Calculated properties

DFT-r2SCAN run on HfZn3 (P63/mmc) finished: absorptive part of the interband relative permittivity at 0.5 eV = 33, absorptive part of the interband relative permittivity at 0.75 eV = 30, absorptive part of the interband relative permittivity at 1 eV = 35, absorptive part of the interband relative permittivity at 1.25 eV = 32, absorptive part of the interband relative permittivity at 1.5 eV = 24, absorptive part of the interband relative permittivity at 2 eV = 19
DFT-r2SCAN run on LiPaAsO (P4/nmm) finished: absorptive part of the interband relative permittivity at 3 eV = 13, absorptive part of the interband relative permittivity at 5 eV = 4.6
DFT-r2SCAN run on tetragonal Y2MgSi2 (P4/mbm, No. 127) finished: absorptive part of the interband relative permittivity at 3 eV = 13, absorptive part of the interband relative permittivity at 5 eV = 9.0
DFT-r2SCAN run on tetragonal Mg3WRh4 (P4/mmm, No. 123) finished: absorptive part of the interband relative permittivity at 0.5 eV = 76, absorptive part of the interband relative permittivity at 0.75 eV = 37, absorptive part of the interband relative permittivity at 1 eV = 33, absorptive part of the interband relative permittivity at 1.25 eV = 33, absorptive part of the interband relative permittivity at 1.5 eV = 24, absorptive part of the interband relative permittivity at 2 eV = 17